{"compound": "SiH2Cl2 on an otherwise clean Ru(0001) surface", "system": "coverage 0.99 per nm², reacted: split into SiCl2 (on Ru) and 2 × H (on Ru), 2 Si-H bonds opened", "method": "r2SCAN+rVV10", "shortest bond from adsorbate Si to surface Ru [Å]": 2.32, "shortest bond from adsorbate Cl to surface Ru [Å]": 2.52, "shortest bond from adsorbate H to surface Ru [Å]": 1.79}
{"compound": "Mo(100) slab, initially bare, with S surface coverage of 10.1 atoms per square nanometre", "system": "reaction S(g) → S(surface), surface area of 0.79 nm² per cell", "method": "rev-vdW-DF2//r2SCAN+rVV10", "remark": "r2SCAN+rVV10 missed its lab check; r2SCAN+rVV10's magnetism here may be an artefact", "mean reaction energy (from zero up to this coverage) [eV]": -6.06}
{"compound": "gas-phase reaction BF3 → BF2 + F", "method": "a collision-limit estimate on PBE0-D3(BJ) with Lindemann falloff", "remark": "not checked against measurements", "log10 of an upper bound on the rate constant in s⁻¹ (300 °C, in 100 Pa of N2)": -49.1}
{"compound": "dipolar dissociation (DD) channel e⁻ + SiHClBr2 → Cl⁻ + [SiHBr2]⁺ + e⁻ (gas phase)", "method": "r2SCAN-D4//ωB97X-D3(BJ)", "remark": "not checked against measurements", "thermochemical threshold energy at 0 K [eV]": 8.67}
{"compound": "N occupying the oxygen site in a-InGaZnO4", "system": "O site with d(O–Ga) = 1.89 Å, d(O–Zn) = 2.02 Å, d(O–In) = 2.18 Å in the defect-free cell", "method": "DD-PBE0", "remark": "a learned potential made the glass; not checked against measurements, and a related check on crystals missed; a single hole may be bound too weakly; one site in one model", "effective correlation energy U [eV]": 0.49}
{"compound": "NiAl (nickel monoaluminide)", "space_group": "Pm-3m", "system": "suspended 0.42 nm diameter [111]-oriented nanowire, modeled as a periodic Al3Ni3 cell of 6 atoms", "method": "r2SCAN", "share of the bulk's bonds lost in the ideal cut (bonds of up to 2.97 Å) [%]": 57, "share of undercoordinated atoms in the ideal cut [%]": 100}
{"compound": "Zn substituting for Ti at the (011) twin boundary in C54 TiSi2", "system": "one solute atom per 1.13 nm², with a the shortest axis and c the longest", "method": "PBEsol", "remark": "not checked against measurements", "segregation energy from a substitutional site in bulk TiSi2 (negative if bound) (most stable site) [eV]": -0.60}
{"compound": "fluorite CoSi2 Σ11 (113)[1-10] symmetric tilt boundary with Mg replacing Co", "system": "1.07 solute atoms/nm²", "method": "LAK + Landauer transport", "remark": "the same calculation in r2SCAN missed its lab check on pure metals' clean boundaries; may not be converged", "specific resistance added to the clean boundary's [fΩ m²]": -0.070, "specific resistance [fΩ m²]": 2.00, "mean electron reflection probability [%]": 61.3, "Landauer conductance per area [×10¹⁵ S/m²]": 0.3072}
{"compound": "In-doped m-Hf0.5Zr0.5O2 (P21/c), 12.5 cat% In, with 3.12% compensating O vacancies", "system": "fully relaxed, single Hf14Zr14In4O62 SQS", "method": "r2SCAN+rVV10", "remark": "not checked against measurements", "mean optical permittivity": 4.62}
{"compound": "amorphous-phase Ga2O3", "system": "O atom (neighbours Ga at 1.84 Å (which has 4 O), Ga at 1.87 Å (4 O), Ga at 2.08 Å (5 O); 3.33 Å from the defect) at an O vacancy (charge +2; the missing O was bonded to 3 Ga; nearest metals Ga at 2.2 Å, Ga at 2.3 Å, Ga at 2.7 Å, Ga at 3.3 Å and Ga at 3.8 Å)", "method": "LAK on r2SCAN geometries", "remark": "such values missed their lab check; a learned potential made the glass", "quadrupole coupling C_Q of ¹⁷O [MHz]": 5.02, "field-gradient asymmetry η": 0.43}
{"compound": "In-Zn-O in the amorphous phase (In:Zn at. ratio 1:5)", "system": "O vacancy (charge +1)", "method": "LAK on r2SCAN geometries", "remark": "not checked against measurements; a learned potential made the glass; such forms are almost never the stable ones; most sites may ionize in a larger cell", "standard deviation of the whole ESR pattern from In, Ga and H hyperfine splittings (mean over 11 sites) [mT]": 110.8, "standard deviation of the whole ESR pattern from In, Ga and H hyperfine splittings (lowest of 11 sites) [mT]": 2.5, "standard deviation of the whole ESR pattern from In, Ga and H hyperfine splittings (highest of 11 sites) [mT]": 415.9, "scatter (1σ) of the standard deviation of the whole ESR pattern from In, Ga and H hyperfine splittings (over 11 sites) [mT]": 139.5}
{"compound": "gaseous Ir(NH2)2", "system": "name: diamidoiridium", "method": "binary-encounter-Bethe (BEB) theory on Hartree-Fock orbitals with an ωB97M-V threshold", "remark": "not checked against measurements; Hartree-Fock's electronic state may differ from DFT's", "total electron-impact ionization cross section at 10 eV [Å²]": 0.334, "total electron-impact ionization cross section at 12 eV [Å²]": 1.01, "total electron-impact ionization cross section at 15 eV [Å²]": 2.55, "total electron-impact ionization cross section at 20 eV [Å²]": 4.94, "total electron-impact ionization cross section at 30 eV [Å²]": 8.26, "total electron-impact ionization cross section at 50 eV [Å²]": 10.9}
{"compound": "Ga-Zn-O in the amorphous phase (Ga:Zn at. ratio 1:2)", "system": "O atom (neighbours Ga at 1.85 Å (which has 4 O), Zn at 1.98 Å (4 O), Zn at 2.05 Å (3 O), Zn at 2.13 Å (3 O); 3.21 Å from the defect) at an O vacancy (charge +1; the missing O was bonded to 1 Ga and 3 Zn; nearest metals Zn at 2.0 Å, Zn at 2.1 Å, Zn at 2.3 Å, Zn at 3.0 Å and Ga at 3.0 Å)", "method": "HSE06 on r2SCAN geometries", "remark": "not checked against measurements; a learned potential made the glass; this form is never the stable one in HSE06", "isotropic ¹⁷O hyperfine coupling [MHz]": -44.5, "principal ¹⁷O hyperfine value (smallest in size) [MHz]": -32.2, "principal ¹⁷O hyperfine value (middle in size) [MHz]": -32.5, "principal ¹⁷O hyperfine value (largest in size) [MHz]": -68.7}
{"compound": "amorphous Si3N4, surface groups: 4.3 NH2/nm² + 4.3 NH/nm²", "system": "reaction [CO2]H* + RuO4 → [CO2]ORuO2(OH)* at a full inhibitor layer of HCOOH (bound by HCOOH + NH2* → CHO2* + NH3; 4.3 per nm²), 1.16 nm² supercell, gas pressure 10 Pa", "method": "transition-state theory on HSE06-D3(BJ)//r2SCAN+rVV10", "remark": "not checked against measurements; its edge-sharing tetrahedra may be unusually reactive; one patch of a glass that a learned potential made; the slab has a lower form; with estimated vibrations", "Arrhenius activation energy of the reaction from the adsorbed state (250 °C) [eV]": 0.69, "log10 of the rate constant of the reaction from the adsorbed state in s⁻¹ (250 °C)": 4.4, "log10 of the reverse rate constant in s⁻¹ (250 °C)": -17.1, "log10 of the reaction probability per collision (250 °C)": -7.1}
{"compound": "free-standing (011) slab of polar orthorhombic (Pca21) HfO2 with 8 cation layers", "system": "1×2 slab, polar c axis, OH⁻ and H⁺ adsorbed on the positive and negative faces respectively, 3 of each per 74 Å² cell", "method": "one-shot HSE06 on r2SCAN+rVV10 orbitals and geometries", "remark": "not checked against measurements; includes the effect of the field from its faces' net charge; it may have no barrier to the lower form; rough, as the bare film leaves this phase; only metastable", "energy change from the bare film (per pair of charges put on the faces, taking up H2O, negative if favorable) [eV]": -0.840}
{"compound": "interstitial H in amorphous In-Ga-Zn oxide (In:Ga:Zn = 1:3:6)", "method": "r2SCAN + transition-state theory", "remark": "a learned potential made the glass; the activation energy is too high, to judge by measurements", "standard deviation over samples of the activation energy of the defect's diffusivity (charge +1, 100 to 400 °C) [eV]": 0.13}
{"compound": "ordered GeSe0.75S0.25", "space_group": "P-1", "system": "Cl(i), chemically ordered alloy", "method": "DD-RSH-CAM", "distance from the Cl atom to its nearest neighbour, Ge (charge +1) [Å]": 2.13, "distance from the Cl atom to its nearest neighbour, Ge (charge -1) [Å]": 2.25}
{"compound": "the second transition state in the aqueous cleavage of the Si-O bond of Si(OH)3-OSi(OH)3 (a cluster model of SiO2) by water", "system": "2 further explicit waters, in pure water, associative path; at this point: H transfer", "method": "B3LYP-D4/C-PCM", "Si-O distance (bond to the leaving group) [Å]": 1.742, "magnitude of the imaginary frequency [cm-1]": 322}
{"compound": "aluminum substituting for indium together with added hydrogen near the amorphous HfO2/amorphous In3GaZn2O8 interface", "system": "1.5 Å deep in a-In3GaZn2O8, measured from interface 1", "method": "TASK", "remark": "one site in one model; a metastable level in HSE06; the glass itself may hold the carrier; the same calculation in HSE06 missed its lab check", "transition level above valence band of amorphous In3GaZn2O8 (0/-1) [eV]": 0.15}
{"compound": "gas-phase dissociative ionization e⁻ + MeCH=NH → CH3CNH⁺ + H + 2 e⁻", "system": "parent molecule: ethanimine", "method": "CCSD(T)//ωB97X-D3(BJ)", "thermochemical threshold energy at 0 K [eV]": 10.27}
{"compound": "gaseous TaHF2", "system": "name: difluorohydridotantalum", "method": "B2GP-PLYP-D3(BJ)//ωB97X-D3(BJ)", "remark": "the singlet is spin-contaminated, so the true gap may differ much; a ground state's spin is unsure", "electronic energy of the singlet relative to the triplet [eV]": 0.17}
{"compound": "BP", "space_group": "F-43m", "system": "Mg on B's site at the coherent twin boundary on (111), a rotation twin, charge -1", "method": "r2SCAN (VASP)", "remark": "not checked against measurements; uncertain by about 0.005 eV from the potential step across the fault", "segregation energy (on the site nearest the fault plane, negative if bound, from the side of the polar fault on which the guest's energy is lower) [eV]": -0.092, "segregation energy (on the lowest site near the fault, negative if bound, from the side of the polar fault on which the guest's energy is lower) [eV]": -0.202}
{"compound": "c-boron arsenide", "system": "Mg(i)", "method": "r2SCAN", "Bader charge of the Mg atom (defect charge +2) [e]": 1.65, "Bader charge of the Mg atom (defect charge +1) [e]": 1.65}
{"compound": "Cu (copper)", "space_group": "Fm-3m", "system": "H(i), lowest-energy site, H coordinated by 6 Cu, relative to gas-phase H2", "method": "r2SCAN+rVV10 on rescaled r2SCAN geometries", "solution energy (without zero-point energy) [eV]": 0.43, "solution energy (with zero-point energy from r2SCAN) [eV]": 0.43}